La2MnAuN (P4/mmm), neutral N vacancy, 30-atom cell; HSE06 hybrid DFT; net spin moment of the cell: 24.06 μB; largest spin moment on one atom: 4.004 μB
ZnTiN2 (I-42d), neutral zinc vacancy (VZn), supercell of 40 atoms; r2SCAN+D3(BJ)-ATM; net spin moment of the cell: 2 μB; largest spin moment on one atom: 0.272 μB
Cu11Sb3 (Pm), cobalt on the copper site (CoCu) (site 6 of 6), sublattice concentration 1/22; r2SCAN meta-GGA (remark: doubtful); net spin moment of the cell: 1.898 μB
CrHfCN (P3m1), neutral Hf vacancy (next to 6 N), 48-atom cell; HSE06 hybrid DFT; net spin moment of the cell: 31.95 μB; largest spin moment on one atom: 2.643 μB
Na3Mn2SbO6 (C2/m), zinc on the manganese site (ZnMn), sublattice concentration 1/6; DFT (PBEsol); net spin moment of the cell: 5 μB; largest spin moment on one atom: 4.245 μB
KTaO3 (C2/m), titanium on the tantalum site (TiTa) (5-fold site), 12.5% Ti doping; DFT-LDA; net spin moment of the cell: 0.995 μB; largest spin moment on one atom: 0.210 μB
Sc9Al3O2 (P-3m1), Co substituting for Al (site 1 of 2), 11.1% Co; HSE06 hybrid DFT; net spin moment of the cell: 9.701 μB; largest spin moment on one atom: 2.080 μB
ordered Rb0.5Li0.5Cl (P4/nmm), neutral native chlorine interstitial (Cl_i), supercell of 32 atoms; vdW-DF-C09; net spin moment of the cell: 1 μB; largest spin moment on one atom: 0.474 μB
GeS2 (P42/nmc), Fe substituting for Ge, 1 in 8; MS1 (remark: doubtful: the moment doesn't fit the electron count, so bands are partly filled on this k-mesh); net spin moment of the cell: 4.221 μB; largest spin moment on one atom: 3.461 μB
MgFeAlO4 (Imma), Cl substituting for O (next to 2 Al, 1 Fe and 1 Mg), 1 in 16; TASK (remark: doubtful); net spin moment of the cell: 0.040 μB; largest spin moment on one atom: 4.168 μB
Li2TlI3 (P-4m2), mercury on the thallium site (HgTl), sublattice concentration 1/4; HLE17 (remark: doubtful); net spin moment of the cell: 0.333 μB; largest spin moment on one atom: 0.084 μB
In3PAs2 (P3m1), neutral indium vacancy (VIn) (site 6 of 6), supercell of 48 atoms; DFT (PBEsol) (remark: doubtful: the moment doesn't fit the electron count, so bands are partly filled on this k-mesh); net spin moment of the cell: 0.545 μB; largest spin moment on one atom: 0.074 μB
InGaSSe (C2/m), germanium on the gallium site (GeGa), sublattice concentration 1/6; DFT-LDA (remark: doubtful: the moment doesn't fit the electron count, so bands are partly filled on this k-mesh); net spin moment of the cell: 0.737 μB; largest spin moment on one atom: 0.106 μB
InGa5N3As3 (P3m1), carbon on the nitrogen site (CN) (site 1 of 3), sublattice concentration 1/12; DFT-LDA (remark: doubtful); net spin moment of the cell: 0.972 μB
Be2PN3 (Cmc21), Se substituting for N (next to 3 Be and 1 P), 1 in 18; r2SCAN+D3(BJ)-ATM; net spin moment of the cell: 1 μB; largest spin moment on one atom: 0.148 μB
hexagonal Mn3Ge (P63/mmc), Co substituting for Ge, 1 in 6; r2SCAN meta-GGA (remark: doubtful); net spin moment of the cell: 60.86 μB
Ba5Ta4O15 (P-3m1), niobium on the barium site (NbBa) (site 1 of 3), sublattice concentration 1/5; HSE06 hybrid DFT; net spin moment of the cell: 1 μB; largest spin moment on one atom: 0.818 μB
In2BAs3 (P3m1), iron on the indium site (FeIn) (site 4 of 4), sublattice concentration 1/16; r2SCAN+rVV10 (remark: doubtful: the moment doesn't fit the electron count, so bands are partly filled on this k-mesh); net spin moment of the cell: 3.375 μB; largest spin moment on one atom: 2.978 μB
SrZrO3 (Pnma), P substituting for O (site 2 of 2), 1 in 24; DFT-LDA; net spin moment of the cell: 1 μB; largest spin moment on one atom: 0.644 μB
antifluorite Rb2O, neutral hydrogen interstitial (H_i), supercell of 24 atoms; MS1 (remark: doubtful); net spin moment of the cell: 0.922 μB
Mo2S3Te (Pmm2), neutral Mo vacancy (site 4 of 4), 24-atom cell; HSE06 hybrid DFT (remark: doubtful); net spin moment of the cell: 2 μB
Mg2TeCl2 (R-3m), antimony on the tellurium site (SbTe), 14.3% Sb doping; DFT-LDA (remark: doubtful: the moment doesn't fit the electron count, so bands are partly filled on this k-mesh); net spin moment of the cell: 0.554 μB; largest spin moment on one atom: 0.217 μB
Mg4Zn4S7Se (Pm), neutral Zn vacancy (site 4 of 4), 32-atom cell; DFT (PBEsol) (remark: doubtful); net spin moment of the cell: 0.164 μB; largest spin moment on one atom: 0.060 μB
Ga3AlSe3S (P6_3mc), germanium on the aluminum site (GeAl), sublattice concentration 1/6; rVV10 (remark: doubtful); net spin moment of the cell: 0.250 μB; largest spin moment on one atom: 0.039 μB
Ni3In (P6_3/mmc), aluminum on the indium site (AlIn), sublattice concentration 1/6; OFR2 (remark: doubtful); net spin moment of the cell: 3.493 μB
LaTaN2O (P2_1/m), carbon on the nitrogen site (CN) (4-fold site), sublattice concentration 1/12; r2SCAN+D3(BJ); net spin moment of the cell: 1 μB; largest spin moment on one atom: 0.474 μB
InGaAl5P7 (R3m), neutral P vacancy (site 5 of 7), 42-atom cell; r2SCAN+D3(BJ)-ATM; net spin moment of the cell: 1 μB; largest spin moment on one atom: 0.091 μB
Cd4Zn2S5Te (Cm), neutral cadmium vacancy (VCd) (site 1 of 4), supercell of 24 atoms; DFT (PBEsol) (remark: doubtful: it relaxed to a cell whose proportions differ from the given one's by over 8%); net spin moment of the cell: 0.805 μB; largest spin moment on one atom: 0.129 μB
CdP2 (Pna2_1), lithium on the cadmium site (LiCd), sublattice concentration 1/8; HSE06 hybrid DFT (remark: doubtful); net spin moment of the cell: 0.250 μB; largest spin moment on one atom: 0.048 μB
CsMg4As3 (P4/mmm), sulfur on the arsenic site (SAs) (8-fold site), sublattice concentration 1/12; r2SCAN meta-GGA (remark: doubtful); net spin moment of the cell: 0.109 μB; largest spin moment on one atom: 0.002 μB
LiNbO3-type MgTiO3 (R3c), Mn substituting for Ti, 1 in 8; r2SCAN+rVV10; net spin moment of the cell: 3 μB; largest spin moment on one atom: 2.591 μB
Sc3CoIn2 (P4/mmm), neutral cobalt vacancy (VCo), supercell of 24 atoms; DFT (PBEsol) (remark: doubtful); net spin moment of the cell: 0.354 μB